Calculations on a Ta atom (bonded to 1 H at 1.75 Å and 5 N at 2.13 to 2.34 Å; bonded to the added H; 4.5 Å into the electrode from the electrode's other outer plane) at interstitial H (3.2 Å into the electrode from the electrode's outer plane) in a stack of amorphous HfO2 between TaN(001) electrodes with 4.8 more O per nm² with LAK ΔSCF on r2SCAN geometries (remark: atoms' shifts narrowly missed their lab check; one small model of the interface; the stack has a lower, rebuilt form) yield a XPS binding-energy shift of Ta 4f from the same atom's defect-free value of -0.23 eV.
With PBEsol ΔSCF on r2SCAN geometries, we obtain for a complex of Ta incorporated on the Hf sublattice and C incorporated on the O sublattice in baddeleyite-type hafnia (charge -1, on the O site with 4 Hf at 2.14 to 2.25 Å, atom: Ta with 1 C at 1.96 Å and 6 O at 2.02 to 2.28 Å, part of the defect) (remark: such values missed their lab check, which had only other elements; the frozen core may make Ta's shifts 10 to 20% too large) a Ta 4f XPS chemical shift vs. Ta on the Hf site (q = +1) of -1.96 eV.
With LAK ΔSCF on r2SCAN geometries, we obtain for a Ta atom (bonded to 1 O at 2.08 Å, 5 N at 2.13 to 2.36 Å and 1 F at 2.18 Å; bonded to the added F; in the electrode's outer plane) at interstitial F (2.0 Å into the amorphous Al2O3 from the electrode's outer plane) in a stack of metal-insulator-metal stack (amorphous Al2O3, TaN(001) electrodes, O excess of 4.8 atoms/nm²) (remark: atoms' shifts narrowly missed their lab check; one small model of the interface; the stack has a lower, rebuilt form) a XPS binding-energy shift of Ta 4f from the same atom's defect-free value of 0.09 eV.
Calculations on O on S's site next to Ta on Mo's site in 2H-MoS2 (space group P63/mmc) (2H polytype, at the measured lattice, charge -1, atom: Ta with 1 O at 2.06 Å and 5 S at 2.44 to 2.45 Å, part of the defect) with PBEsol ΔSCF on r2SCAN geometries (remark: such values missed their lab check, which had only other elements; the frozen core may make Ta's shifts 10 to 20% too large) yield a Ta 4f XPS chemical shift vs. Ta on the Mo site (q = -1) of 0.22 eV.